We ran r2SCAN on a free-standing 1.09 nm thick (112) film of niobium phosphide in I4<sub>1</sub>md, #109 (asymmetric slab of 10 atomic layers, ordered H adlayer of 3.4 atoms/nm² on the Nb-terminated top surface, T = 300 K, transport along [1-10], projected onto atomic spheres) (remark: magnetic here, unlike the bulk, perhaps spuriously; functionals differ widely on its moments) and found that its share of the ballistic conductance (on the adsorbed H) is 0.1 %, its share of the ballistic conductance (layer 1 from the top, Nb) is 33.6 %, its share of the ballistic conductance (layer 2 from the top, P) is 2.0 %, its share of the ballistic conductance (layer 3 from the top, Nb) is 13.2 %, its share of the ballistic conductance (layer 4 from the top, P) is 0.7 % and its share of the ballistic conductance (layer 5 from the top, Nb) is 10.6 %. We ran r2SCAN on a free-standing 1.28 nm thick (100) film of nickel monosilicide in Pnma, #62 (20 atomic planes, both surfaces ending in Si 0.87 Å above the adjacent Ni plane as cut, ordered F overlayer adsorbed on the upper surface at 5.4 atoms nm⁻², current in the [010] direction at 300 K, from atomic-sphere projections) and found that its share of the ballistic conductance (on the adsorbed F) is 0.5 %, its share of the ballistic conductance (layer 1 from the top, Si) is 1.8 %, its share of the ballistic conductance (layer 2 from the top, Ni) is 12.7 %, its share of the ballistic conductance (layer 3 from the top, Ni) is 7.2 %, its share of the ballistic conductance (layer 4 from the top, Si) is 1.8 % and its share of the ballistic conductance (layer 5 from the top, Si) is 2.1 %.